First-principles data

* As vacancy with added H near the Al<sub>2</sub>O<sub>3</sub>/Ga-terminated GaAs(001) interface, 1.7 Å into the GaAs from interface 1, the upper cation-terminated (001) face of GaAs against Al2O3: TASK (remark: one site in one model; a metastable level in HSE06; the passivant doesn't stay bonded at the defect; includes a wider rearrangement of the stack; its depth differs with its charge; the same calculation in HSE06 missed its lab check) +4/+3 CTL relative to the GaAs VBM 0.10 eV, +2/+1 CTL relative to the GaAs VBM 0.33 eV, +1/0 CTL relative to the GaAs VBM 0.05 eV
* Ta<sub>2</sub>N (tantalum heminitride) [No. 164], free-standing wire, 0.62 nm across and running along [10-10],, 12 atoms per repeat, as Ta8N4: DFT-r2SCAN (remark: magnetic here, unlike the bulk, perhaps spuriously; another spin state competes) maximum atomic magnetic moment 0.15 μB, lowest signed atom-resolved magnetic moment (positive along the largest moment) 0.00 μB, sum of local magnetic moments per 12-atom cell 1.22 μB
* V_Al near the interfaces of SiO<sub>2</sub> on polar-terminated Al<sub>0.25</sub>Ga<sub>0.75</sub>N, 5.8 Å into the Al0.25Ga0.75N from interface 1, the metal face, (0001), of Al0.25Ga0.75N against SiO2, at a site bonded to 4 N, Fermi level at the VBM of Al0.25Ga0.75N, against fcc Al: DFT-r2SCAN (remark: one site in one model; not checked against measurements) E<sub>f</sub> (q = 0) 9.36 eV, E<sub>f</sub> (q = -1) 10.44 eV
* zincblende Ge<sub>0.5</sub>Si<sub>0.5</sub> [No. 216], Zn<sub>i</sub> defect, in the growth that favours it most, with chemical potentials relative to the elements of 0 eV for Zn: r2SCAN with HSE06 band edges (remark: a lower state may be missing; not checked against measurements) formation energy at the VBM for charge state +2 1.96 eV, formation energy at the VBM for charge state 0 2.51 eV
* 4H-carborundum, H<sub>i</sub>–Si<sub>C</sub>, in its lowest form at each charge: DFT-HSE06 (remark: not checked against measurements) minimum eigenvalue of the elastic dipole tensor P(q = -1), electron chemical potential at the VBM (positive for a defect that expands the host) 23.7 eV, intermediate principal value of the elastic dipole tensor (positive = expansive) for charge state -1, Fermi level at the VBM 24.2 eV, highest elastic dipole principal value for the defect with charge -1, Fermi level at the top of the valence band (expansion positive) 31.0 eV
* amorphous SiO<sub>2</sub> with surface densities of 2.1 OSi(CH3)3 and 2.1 OH per nm², O atom (in O3; bonded to O, and to Si of the surface) of reacted O3 (turned into CH3O3 (with CH3 from the slab, on Si)), coverage 0.69 per nm²: r2SCAN on r2SCAN+rVV10 geometries (remark: one small patch, and a learned potential made the glass; the surface is metastable, as it has a lower form; other products may be lower) O Bader charge (ground state) -0.83 e, atoms-in-molecules (AIM) charge on O with the core vacancy present and its charge counted -0.48 e, increase in the adsorbate's Bader electron population with the core hole (an overestimate of the charge transfer) 0.30
* a-InGaZnO (In:Ga:Zn = 2:1:3), Zn atom (bonded to 4 O; 3.42 Å from the defect) at an O vacancy (charge 0; the missing O was bonded to 2 In and 2 Zn; nearest metals In at 1.6 Å, Zn at 1.8 Å, In at 2.3 Å, Zn at 2.5 Å and Zn at 3.4 Å): DFT-r2SCAN (remark: such values missed their lab check; a learned potential made the glass) ⁶⁷Zn NQCC (C_Q) 18.5 MHz, asymmetry parameter η of the electric field gradient tensor 0.07
* amorphous Ga2O3, Ga atom (bonded to 5 O; to 6 O without the defect; 1.75 Å from the defect) at an O vacancy (charge 0; the missing O was bonded to 3 Ga; nearest metals Ga at 1.6 Å, Ga at 1.7 Å, Ga at 1.8 Å, Ga at 3.2 Å and Ga at 3.4 Å): LAK on r2SCAN geometries (remark: such values missed their lab check; a learned potential made the glass) ⁷¹Ga C_Q -9.8 MHz
* bromellite (beryllia), H<sub>i</sub> defect, net spin 0 μB at charge +1 and 1 μB at charge 0, in a metastable form at charge 0: DD-r2SCAN (remark: one charge is never the lowest (negative U); the carrier changes its orbital on the way; such barriers missed their lab check, and real ones can be far lower) Marcus electron-capture barrier, q = +1 0.00 eV, hole capture barrier E<sub>b</sub> (classical, CCD, initial charge state q = 0) 2.26 eV, hole capture barrier from Marcus theory (initial charge state 0) 1.50 eV
* amorphous In-Ga-Zn oxide (In:Ga:Zn = 1:3:2), Ga atom (with a share of the trapped electrons; neighbours O at 1.91, 1.91 and 1.98 Å; nearest metal In at 2.68 Å; 2.96 Å from the defect) at interstitial H (charge -1; as a hydroxyl; nearest metals Ga at 2.4 Å, Zn at 2.4 Å, In at 2.7 Å, Ga at 3.0 Å and Ga at 3.0 Å): DFT-r2SCAN (remark: not checked against measurements; a learned potential made the glass; metals trap two of the electrons, and in HSE06 such forms are almost never as stable as charge +1; without the cell's charged background, about 0.2 eV higher per unit of positive charge; with the core hole its sign may differ) Ga 1s XPS binding energy shift (initial-state approximation) referenced to the mean of all Ga sites in the defect-free film -0.16 eV, initial-state Ga 1s core-level shift (CLS) from the same atom's binding energy in the pristine structure -0.27 eV
* polar orthorhombic (Pca21) Hf0.5Zr0.5O2 with Ti on 12.5% of the cation sites, (111) film at +2% biaxial strain, one quasi-random Hf14Zr14Ti4O64 cell, uniform polarization reversal through the tetragonal structure: DFT (LDA) (remark: not checked against measurements) ferroelectric switching energy barrier 40.1 meV per formula unit, energy offset of the reversed-polarization state from the starting state, without dopant migration 4.6 meV per formula unit, ferroelectric polarization P<sub>s</sub> along c, half of the total reversal 2P_s 50.1 μC/cm2
* reaction Ru(Me-amd)2(CO)2* + O* → Ru(Me-amd)2(CO)* + CO2* on Ru(10-15) precovered with 5.9 O per nm², 1.69 nm² cell, Me-amd: N,N'-dimethylacetamidinate: harmonic transition-state theory on r2SCAN+rVV10//rev-vdW-DF2 (remark: the same calculation in rev-vdW-DF2 missed its lab check on clean surfaces' barriers; the layer rearranges into a higher form than its reference, and a lower one may exist; the search may have missed a lower arrangement of the layer; the barrier may be too low, as DFT didn't follow the whole path; DFT didn't follow the whole path; may be too fast, as any rise to the separated fragments isn't counted) base-10 logarithm of the per-site forward rate constant in s⁻¹ at 200 °C and unit coverages -5.7, base-10 logarithm of the per-site forward rate constant in s⁻¹ at 300 °C and unit coverages -2.5, base-10 logarithm of the per-site forward rate constant in s⁻¹ at 400 °C and unit coverages -0.3